Calculated properties

| Crystal | Symmetry | Case | measured | Functional | Result |
|---|---|---|---|---|---|
| LaMoO$_4$ | C2/c | (010) surface | - | r²SCAN+U | E$_{ads}$(H) on an anion -0.65 eV |
| tetragonal Cu$_2$S | - | - | density = 5.93 g/cm³ (tetragonal, quenched high-pressure form, specific gravity); Cu2S (phase not stated): cohesive energy = 3.55 eV per atom (heats of formation) | r²SCAN | theoretical density 6.07 g/cc; decomposition energy (negative if stable) 24 meV atom⁻¹; energy of cohesion 3.77 eV/atom |
| AuCa$_6$In$_2$ | P4$_2$/mnm | - | - | r²SCAN | theoretical density 3.95 g/cc; decomposition energy (negative if stable) 17 meV atom⁻¹; energy of cohesion 2.83 eV/atom; electronic density of states at the Fermi level N(E$_F$) 0.33 per eV per atom |
| MgGa2Al | Pnma | - | - | GGA-PBEsol | total magnetic moment per atom 0.0 μB/atom |
| CdTe$_3$Zn$_2$ | Imm2 | - | - | a fit to the RPA's screening (on r²SCAN's bands) | screening parameter μ 1.16 Å⁻¹ |
| Pt$_8$V | I4/mmm | (301) surface, slab: large | - | r²SCAN | E$_{ads}$(S) from r2SCAN -1.97 eV |
| Ba3La4O9 | R3 | - | - | HSE06, of the electrons alone, at long wavelengths | birefringence Δn 0.011; real part of the refractive index 1.930 |
| Co$_6$Fe | C2/m | (010) surface | - | r²SCAN | E$_{ads}$(F) from r2SCAN -0.886 eV |
| AsSe$_3$Tl | R3m | - | - | HSE | calculated band gap 0.6 eV |
| BiSb3Se6 | P21/m | - | - | HSE | calculated lowest direct bandgap 1.08 eV |
| Ti6Ge5 | Ibam | (001) surface | - | RPBE | DFT-RPBE adsorption energy E$_{ads}$ of N -1.27 eV |
| Ag$_{40}$O$_{32}$PbSi$_7$ | Cm | - | - | r²SCANh | calculated band gap 1.3 eV |